Calculated properties

Task: estimate the r²SCAN+rVV10 result for the band of the rock of NH2 bonded to Al (mixed with the Al-N stretch of NH2 bonded to Al; the lower in wavenumber of 2 such; 2 modes per cell) at the reacting site before the step N-H* + N-Hf(NH2)3* → (N)2Hf(NH2)2* + NH3 (earlier: HfCl4 binds at N-H and loses Cl as HCl, then NH3 replaces the grafted group's Cl with NH2, releasing HCl (three times)) on AlN(10-10) with all Al on-top sites singly occupied by NH2 and all N on-top sites by H (0.9 nm² surface cell).
Answer: contribution of the assigned motion to the band 47 %

Task: estimate the DFT-r2SCAN result for vacancy-assisted Mn migration in cubic AuAl2 (purple plague) (space group Fm-3m, cubic) (substitutional on the Al site, paired with V_Al).
Answer: manganese Bader net charge in the minimum-energy state 0.85 e, μ(Mn) in the lowest-energy state 4.20 μ_B, ΔV_rel (ground state) -0.9 Å³, d_min(Mn-Au) in the lowest-energy configuration 2.66 Å and d_min(Mn-Al) in the lowest-energy configuration 2.99 Å

Task: estimate the r²SCAN molecular dynamics result for the recoil ejection of SiHCl2 from the surface of HCl-modified H-Si(110) (originally one H on each top Si, 1.6 HCl/nm² added) (1.25 nm² cell, 0 K, one simulation of a 4.212 eV kick along the outward normal to the whole SiHCl2 unit, which is anchored by 1 Si-Si bond and whose Si sits 1.09 Å below the top atom).
Answer: max. displacement in the slab as the SiHCl2 group gets clear 0.33 Å

Q: What does PBEsol on HSE06 geometries give for a Cl–La defect pair (Cl_O–La_Zr) in monoclinic zirconia (charge -1, spin 1/2, on the O site with 3 Zr at a mean 2.09 Å, about C1 symmetry, nucleus: Cl with 2 Zr at 2.46 to 2.49 Å, 2 O at 2.60 to 2.67 Å and 1 La at 2.78 Å, part of the defect, 2.49 Å from the atom with the most spin) (remark: the sign means little, as η is near 1)?
A: The CQ(³⁵Cl) is -12.4 MHz.

Q: What does r²SCAN+rVV10//rev-vdW-DF2 give for the reaction AlCl3* → AlCl2* + Cl* on Ir(111) precovered with 4.8 AlCl per nm² (1.03 nm² cell) (remark: the same calculation in rev-vdW-DF2 missed its lab check on clean surfaces' barriers)?
A: The Ea,rev (from separately adsorbed products) is 0.32 eV, the transition-state energy referenced to the vapour-phase reactant is -2.02 eV and the ΔETS relative to the clean surface (gas-phase reference for both) is 0.13 eV.

Task: estimate the optB88-vdW on rev-vdW-DF2 geometries result for an ordered monolayer of the amine C18H39N (R-NH2 → RNH2*, R = octadecyl) on clean Ni(111) (3.85 molecules per square nanometre, with 1 in the computational cell) (remark: this kind of calculation missed its lab check; such changes were mostly too negative; noisy by about 0.05 eV).
Answer: work function change upon coating -2.76 eV

Task: estimate the RPBE on rescaled rev-vdW-DF2 geometries result for atomic fluorine incorporated interstitially just below the Si-terminated (021) facet of ZrSi2 (c < a < b, 1.6 F nm⁻², lowest-energy site between 2.58 and 5.16 Å below the surface) (remark: the same calculation in rev-vdW-DF2 missed its lab check on pure metals).
Answer: ΔE_abs(F) vs. HF(g) − ½ H2(g) (< 0 exothermic) 1.92 eV and energy difference ΔE with respect to F at the surface adsorption site 3.07 eV

Task: estimate the DFT-r2SCAN result for a Ga atom (bonded to 4 O; 3.82 Å from the defect) at an O vacancy holding two H (charge 0; as two H on metals; the missing O was bonded to 1 Ga and 2 Zn; nearest metals Ga at 1.8 Å, Zn at 2.0 Å, Zn at 2.1 Å, Zn at 2.8 Å and Zn at 3.7 Å) in amorphous Ga-Zn oxide (Ga:Zn = 1:1) (remark: not checked against measurements; a learned potential made the glass; with the core hole its sign may differ).
Answer: initial-state Ga 1s core-level shift (CLS) from the mean Ga binding energy in the defect-free film 0.40 eV and initial-state gallium 1s core-electron binding energy minus that of the same atom without the defect 0.16 eV

Q: What does DFT-r2SCAN give for a Cl–P defect pair (Cl_C–P_C) in 4H-silicon carbide (4H polytype, charge 0, on the C site with 4 Si at 1.88 to 1.90 Å and the C site with 4 Si at 1.89 Å, atom: Si with 2 C at 1.81 Å, 1 P at 2.10 Å and 2 Si at 2.42 to 2.43 Å, 2.1 Å from the defect)?
A: The QTAIM atomic charge of Si in the ground state is 1.83 e and the defect-induced change in the Bader charge on silicon is -0.90 e.

Task: estimate the r²SCAN on HSE06 geometries result for Sc on Hf's site next to Sn on Hf's site in monoclinic HfO2 (space group P21/c) (charge 0, spin 1/2, about C1 symmetry, nucleus: O with 2 Hf at 2.02 to 2.10 Å and 1 Sc at 2.05 Å, 2.76 Å from the atom with the most spin).
Answer: ¹⁷O CQ 0.87 MHz and Voronoi atomic spin population ρ 0.050 electrons

Task: estimate the harmonic transition-state theory on optB88-vdW//rev-vdW-DF2 result for the reaction Rh(cod)(Cp)* → Rh(Cp)* + cod* on Rh(111) precovered with 10.2 H per nm² (1.57 nm² cell, cod: 1,5-cyclooctadiene) (remark: the same calculation in rev-vdW-DF2 missed its lab check on clean surfaces' barriers; any barrier to entering the layer is left out; DFT didn't follow the whole path; may be too fast, as any rise to the separated fragments isn't counted).
Answer: common logarithm of the reaction probability per surface collision from the gas phase at 300 °C, layer blocking not included -4.8

Q: What does HSE06 ΔSCF on HSE06+D3(BJ) geometries give for an O atom (bonded to 1 H at 0.96 Å and 1 Al at 1.76 Å with an angle of 111°; 2.9 Å from the defect's centre; 0.9 Å into the amorphous Al2O3 from the interface) at an O dangling bond (backed by one Al) (charge -1; 1.7 Å into the amorphous Al2O3 from the interface) in a stack of amorphous Al2O3 on monolayer WSe2 (remark: atoms' shifts narrowly missed their lab check; one small model of the interface; includes a wider rearrangement of the stack; a bond of the stack has broken; the defect has rebonded away from its first site)?
A: The O 1s core-level shift (CLS) referenced to the same atom in the defect-free cell is -3.64 eV.

Q: What does DD-PBE0 on HSE06 geometries give for substitutional Li in cubic diamond (carbon) (charge +1, spin 1, about C3v symmetry, nucleus: C with 4 C at 1.52 to 1.56 Å and 1 Li at 2.06 Å, 1.52 Å from the atom with the most spin, mean of 3 alike) (remark: may be spin-contaminated)?
A: The isotropic ¹³C hyperfine coupling constant is -6.27 MHz, the b(¹³C) (where A∥ = a + 2b) is 1.35 MHz and the Voronoi atomic spin population ρ is 0.008 electrons.

Q: What does DFT-r2SCAN give for an O atom (bonded to 1 Ga and 3 Zn; 2.89 Å from the defect) at interstitial H (charge -1; as H on metal; nearest metals Ga at 1.5 Å, Ga at 2.6 Å, Zn at 2.9 Å, Zn at 3.0 Å and Ga at 3.1 Å) in non-crystalline Ga-Zn oxide of metal composition Ga:Zn = 1:2 (remark: not checked against measurements; a learned potential made the glass; usually not the lowest form at this charge; includes a lasting rearrangement of the glass; without the cell's charged background, about 0.2 eV higher per unit of positive charge; with the core hole its sign may differ)?
A: The initial-state O 1s core-level shift (CLS) from the mean O binding energy in the defect-free film is -0.02 eV and the initial-state oxygen 1s core-electron binding energy minus that of the same atom without the defect is -0.58 eV.

Q: What does B3LYP-D4/C-PCM give for the second transition state in the aqueous oxidation of the Si-Si bond of SiH(OH)-SiH2 in the ring SiH(OH)(SiH2)5 (a cluster model of amorphous silicon) by peracetic acid (3 further explicit waters, etchant at 1 mol/L, multistep oxidation; at this point: Si-O forms, Si-Si breaks and O-O breaks)?
A: The d(Si–Si) for the bond to the leaving group is 2.446 Å and the imaginary frequency magnitude is 394 cm⁻¹.

Task: estimate the rev-vdW-DF2 + harmonic transition-state theory result for outward diffusive transport of fluorine at the stepped (321)-oriented Mo surface (adsorbate density 10.8 F nm⁻² (6/cell), subsurface-to-surface path of the weakest-bound atom between its lowest-energy sites, initial depth up to 2.15 Å, remaining adsorbates on the surface) (remark: not checked against measurements; a lower route may have been missed).
Answer: log₁₀ k (T = 200 °C, k in s⁻¹) 10.0, log₁₀ k (T = 300 °C, k in s⁻¹) 10.5 and log₁₀ k (T = 400 °C, k in s⁻¹) 10.9

Q: What does r²SCAN ΔSCF on r²SCAN+rVV10 geometries give for a C atom (in C2H3O2; bonded to 3 H and C) of reacted acetic acid (split into C2H3O2 (on Ti) and H (on O)) on clean rutile-TiO2(110) slab (adsorption density 0.87 nm⁻²) (remark: not checked against measurements; other products may be lower)?
A: The C 1s CLS vs. the C site with 3 H and one C as bonded neighbors in gas-phase AcOH is -0.34 eV, the initial-state C 1s binding energy shift with respect to C bound to 3 H and another C in gaseous AcOH is 1.00 eV and the core-hole screening contribution to the C 1s binding energy shift with respect to C bound to 3 H and another C in gaseous AcOH is -1.34 eV.

Task: estimate the optB88-vdW//rev-vdW-DF2 result for the reaction Ru(cymene)(chd)* → Ru(cymene)* + chd* on Ru(10-15) precovered with 5.9 CO per nm² (1.69 nm² cell, chd: 1,3-cyclohexadiene, cymene: p-cymene) (remark: the same calculation in rev-vdW-DF2 missed its lab check on clean surfaces' barriers; an adsorbate's ring lies on the surface, and has nearly left its metal).
Answer: intrinsic activation energy of the surface step, from the adsorbed reactant 0.59 eV

Q: What does DFT-PBEsol give for the band of the O-H stretch of weakly hydrogen-bonded OH bonded to Si (the lower in wavenumber of 2 such; one mode per cell) at the reacting site before the step O-H* + Hf(NEt2)4 → O-Hf(NEt2)3* + HNEt2 on low-cristobalite SiO2(101) (single-silanol coverage: 4.9 nm⁻²) (1.6 nm² surface cell) (remark: such values missed their lab check in r2SCAN+rVV10)?
A: The harmonic vibrational frequency is 3493 cm⁻¹.

Task: estimate the r²SCAN+rVV10 result for a short-circuited TiN(111)/ZrO2(001)/TiN(111) capacitor with a polar Pca2_1 film and Ti-terminated electrodes (8 cation planes thick, rock-salt TiN strained to fit the film, abrupt single-domain model, polarization counted from cubic fluorite, with 1/2 O removed and 1/2 F added for each outermost cation at its top interface, polarized toward the top interface, at the interface that the polarization points toward) (remark: not checked against measurements; the film reconstructed here).
Answer: vertical distance between the outermost film cations and the electrode's surface plane 2.62 Å, buckling Δz of the first electrode plane 0.19 Å, Bader charge per unit area of the electrode half nearer the interface 3.84 e/nm², average Bader charge of the film's outermost F atoms -0.84 e, average Bader charge of the film's outermost O atoms -1.44 e and greatest out-of-plane protrusion of the film's F atoms past its interfacial cation layer 0.70 Å

Q: What does DFT-HSE06 give for N on S's site next to Ta on W's site in 2H-WS2 (space group P63/mmc) (2H polytype, at the measured lattice, charge -1, Cs symmetry)?
A: The mean N–W distance (defect N to 2 W neighbours) is 2.001 Å.

Task: estimate the ωB97M-V/C-PCM//B3LYP-D4 result for the HF-mediated oxidation of the Si-Si linkage of cluster Si(SiH3)2F-SiH3 (silicon model) by peracetic acid in H2O (multi-step oxidation pathway, 3 extra explicit waters, 1 mol L⁻¹ pre-associated etchant) (remark: this method missed its lab check).
Answer: maximum Gibbs energy rise from the reactants or any minimum to a later transition state at 25 °C 99.7 kJ/mol and log₁₀(k_TST/s⁻¹) per bond (25 °C, [preassociated etchant] = 1 M) -4.7

Task: estimate the rev-vdW-DF2//r²SCAN+rVV10 result for the reaction O-H* + SiMeCl3 → O-SiMeCl2* + HCl (first ligand exchange) on hydroxylated α-Al2O3(0001), with 15.3 bridging OH per nm² (1.37 nm² cell) (remark: not checked against measurements).
Answer: energy of adsorption of the unreacted species (exothermic taken as negative) -0.48 eV, E(separated products) − E(separated reactants) -0.27 eV and ΔE_rxn (separated reactants → separated products, best site found) -0.37 eV

Q: What does DFT-r2SCAN give for Pt_i diffusion in cubic HfC (hafnium carbide) (space group Fm-3m, cubic)?
A: The QTAIM (Bader) net atomic charge of Pt at the saddle point is -0.57 e, the magnetic moment of Pt at the transition state is 0 μ_B, the transition-state relaxation volume is 28.2 Å³, the d_min(Pt-C) at the TS is 1.95 Å and the d_min(Pt-Hf) at the TS is 2.24 Å.